DFT results

According to r2SCAN+rVV10, the reaction O-H* + SiPh(OMe)3 → O-Si(OMe)3* + C6H6 (first ligand exchange) on hydroxylated (101) surface of α-cristobalite SiO₂, 4.9 OH nm⁻², all single silanols (slab model with a 1.63 nm² lateral cell) has a H-C distance at the transition state (a bond that the reaction forms) of 1.29 Å, a Si-O distance at the transition state (a bond that the reaction forms) of 1.94 Å, a O-H distance at the transition state (a bond that the reaction breaks) of 1.29 Å, a Si-C distance at the transition state (a bond that the reaction breaks) of 2.03 Å and a lower bound on the transition state's imaginary frequency of 836 cm-1.
At the r2SCAN+rVV10 level, the reaction O-H* + HfCpCl3 → O-HfCl3* + CpH (HfCpCl3 = trichloro(cyclopentadienyl)hafnium) on amorphous WO3 with 4.1 OH per nm² (a model of tungsten's native oxide) (1.46 nm² cell) (remark: one patch of a glass that a learned potential made) shows a H-C distance at the transition state (a bond that the reaction forms) of 1.37 Å, a Hf-O distance at the transition state (a bond that the reaction forms) of 2.16 Å, a O-H distance at the transition state (a bond that the reaction breaks) of 1.26 Å and a lower bound on the transition state's imaginary frequency of 1091 cm-1.